Computed values

Task: estimate the r²SCAN+rVV10 result for a gain peak (mostly the antisymmetric N-H stretch of NH2 bonded to Si; the lower in wavenumber of 2 such) in the infrared difference spectrum (after less before, reacting groups only, field normal to the surface, 20 cm-1 line width) of the step N-H* + HfCl4 → N-HfCl3* + HCl on (101) facet of SiO₂ (α-cristobalite) terminated by NH₂ at an areal density of 4.9 nm⁻² (computational cell 1.6 nm² in area) (remark: not checked against measurements; one of several forms of this termination; the product may have lower forms).
Answer: infrared intensity gained (per cell, as that of one line of the same height) 3.2 km/mol

Q: What does r²SCAN+rVV10 give for a gain peak (mostly the Si-H stretch of SiH bonded to three Si; the lower in wavenumber of 2 such) in the infrared difference spectrum (after less before, reacting groups only, field normal to the surface, 20 cm-1 line width) of the step Si-H* + SiMe3(NMe2) → Si-SiMe3* + HNMe2 on Si(110), with one H on each top Si atom (1.3 nm² cell) (remark: not checked against measurements; this method's intensities are noisy on Si and Ge, and weak ones by twofold or more; the product may have lower forms)?
A: The infrared intensity gained (per cell, as that of one line of the same height) is 6.1 km/mol.

Q: What does r²SCAN+rVV10 give for a gain peak (mostly the symmetric C-H stretch of CH3 bonded to O; the lower in wavenumber of 2 such) in the infrared difference spectrum (after less before, reacting groups only, field normal to the surface, 20 cm-1 line width) of the step O-H* + Hf(OMe)4 → O-Hf(OMe)3* + MeOH on hydroxylated (0001) surface of α-Al₂O₃ at a bridging OH coverage of 15.3 nm⁻² (computational cell 1.4 nm² in area) (remark: not checked against measurements; the product may have lower forms)?
A: The infrared intensity gained (per cell, as that of one line of the same height) is 6.2 km/mol.